amorphous SiO2 film surface with an areal OH density of 4.1/nm², reaction O-H* + MoCl5 → O-MoCl4* + HCl at a full inhibitor layer of phenylphosphonic acid (bound by PhPO3H2 + OH* → PC6H6O3* + H2O; 3.4 per nm²), 1.45 nm² supercell, gas pressure 10 Pa by transition-state theory on HSE06-D3(BJ)//r2SCAN+rVV10 (remark: not checked against measurements; from a constrained structure, not a true saddle; one patch of a glass that a learned potential made; the slab has a lower form; with estimated vibrations) → log10(k/s⁻¹) from the adsorbed state at 400 °C -21.0
a-Si3N4 with 4.3 NH2/nm² and 4.3 NH/nm², reaction [CH3O3S]* + HfCp(NMe2)3 → NMe2* + [CH3O3S]Hf(C5H5)(NMe2)2 (HfCp(NMe2)3 = (cyclopentadienyl)tris(dimethylamido)hafnium) at a full inhibitor layer of methanesulfonic acid (bound by MeSO3H + NH2* → CH3SO3* + NH3; 3.4 per nm²), less one molecule per cell,, 1.16 nm² supercell, gas pressure 10 Pa by transition-state theory on optB88-vdW//r2SCAN+rVV10 (remark: not checked against measurements; a higher saddle may lie on the way; an unconfirmed saddle; its edge-sharing tetrahedra may be unusually reactive; one patch of a glass that a learned potential made; the slab has a lower form; with estimated vibrations) → log10(k/s⁻¹) from the adsorbed state at 250 °C -20.6
clean ruthenium (0001) surface, reaction Hf(NMe2)4 → C8H23HfN4* + H* (by C-H scission; Hf(NMe2)4 = tetrakis(dimethylamido)hafnium) at a full inhibitor layer of 1,2,4-triazole (bound by triazole → C2H3N3*; 3.8 per nm²), less one molecule per cell,, 1.57 nm² supercell, gas pressure 10 Pa by transition-state theory on optB88-vdW//r2SCAN+rVV10 (remark: not checked against measurements; an unconfirmed saddle; with estimated vibrations) → log10(k/s⁻¹) from the adsorbed state at 250 °C 2.8
amorphous HfO2 film surface with an areal OH density of 6.7/nm², reaction [C5H7O2]* + Hf(OtBu)4 → OtBu* + [C5H7O2]Hf(OtBu)3* (Hf(OtBu)4 = tetrakis(tert-butoxo)hafnium) at a full inhibitor layer of acetylacetone (enol) (bound by Hacac + OH* → C5H7O2* + H2O; 3.3 per nm²), less one molecule per cell,, 1.19 nm² supercell, gas pressure 10 Pa by transition-state theory on rev-vdW-DF2//r2SCAN+rVV10 (remark: not checked against measurements; an unconfirmed saddle; crowded by its periodic images; one patch of a glass that a learned potential made; with estimated vibrations) → log10(k/s⁻¹) from the adsorbed state at 250 °C -9.3
amorphous Al2O3 with 7.2 OH per nm², reaction O-H* + SiHCl3 → O-SiCl3* + H2, 1.11 nm² cell, gas at 10 Pa by transition-state theory on rev-vdW-DF2//r2SCAN+rVV10 (remark: this method missed its lab check on sticking probabilities; a higher saddle may lie on the way; includes a surface proton's move; one patch of a glass that a learned potential made; other bonds change too; the slab has a lower form; with estimated vibrations) → log10(k/s⁻¹) from the adsorbed state at 250 °C 7.8
clean tungsten (110) surface, reaction [S]* + HfCp(NMe2)3 → NMe2* + [S]Hf(C5H5)(NMe2)2* (HfCp(NMe2)3 = (cyclopentadienyl)tris(dimethylamido)hafnium) at a full inhibitor layer of butanethiol (bound by BuSH → C4H9* + S* + ½ H2; 2.7 per nm²), 1.48 nm² supercell, gas pressure 10 Pa by transition-state theory on optB88-vdW//r2SCAN+rVV10 (remark: not checked against measurements; from a constrained structure, not a true saddle; with estimated vibrations) → log10(k/s⁻¹) from the adsorbed state at 250 °C -9.1
bare Cu(111), reaction [C6H6N]* + HfCpCl3 → Cl* + [C6H6N]Hf(C5H5)Cl2 (HfCpCl3 = trichloro(cyclopentadienyl)hafnium) at a full inhibitor layer of aniline (bound by aniline → C6H6N* + ½ H2; 5.4 per nm²), less one molecule per cell,, 1.48 nm² cell, gas at 10 Pa by transition-state theory on optB88-vdW//r2SCAN+rVV10 (remark: not checked against measurements; a lower path may exist; with estimated vibrations) → log10(k/s⁻¹) from the adsorbed state at 250 °C -13.7
TiN (100), bare, reaction RuCp2 → C10H9Ru* + H* (by C-H scission, with the H going to the surface's N; RuCp2 = bis(cyclopentadienyl)ruthenium) at a full inhibitor layer of butylphosphonic acid (bound by BuPO3H2 → PC4H10O3* + ½ H2; 5.6 per nm²), 1.78 nm² supercell, gas pressure 10 Pa by transition-state theory on optB88-vdW//r2SCAN+rVV10 (remark: not checked against measurements; a surface atom is drawn up, over an unknown barrier; from a constrained structure, not a true saddle; its electronic state is in doubt; with estimated vibrations) → log10(k/s⁻¹) from the adsorbed state at 250 °C -127.6